Compound, Space group, System, Theory, Remark, Result
ordered Mg0.5Zn0.5Se, #8, "neutral vacant selenium site (next to 4 Zn), 32-atom supercell under +0.8% (10-10) biaxial strain ({211} of the parent cubic lattice), pure-element chemical potentials", SOGGA, -, formation energy E_f 3.5 eV
BCCa2Co2, #74, -, OFR2, -, computed band gap 0.0 eV
ordered InP0.5Sb0.5, #122, -, PET-OMat-S (machine-learned potential), -, lowest ω_opt(Γ) (< 0 if imaginary) 49.19 cm^-1
SiTe, Cmc21, "sheet, 3 layers", HISS+SOC, -, ionisation energy 5.0 eV
Cs2F6GaRb, #225, -, HISS, -, computed smallest direct gap 9.485 eV
hexagonal NNi3(11-20) surface, -, thickness t = 6.8 Å, r²SCAN, -, density of states within about 0.2 eV of the Fermi energy 0.678 states/eV per atom
BiBrClO8Sb4Y, #107, -, LDA, doubtful: it includes the strain energy of another functional's geometry, formation energy -1.9 eV/atom
GeO4Ti, #88, -, HSE06, -, G_Hill 48.54 GPa; polycrystalline Young's modulus (Hill) 135.1 GPa; elastic constant C11 497.5 GPa; elastic constant C12 194.4 GPa; elastic constant C13 123.4 GPa; elastic constant C33 204.3 GPa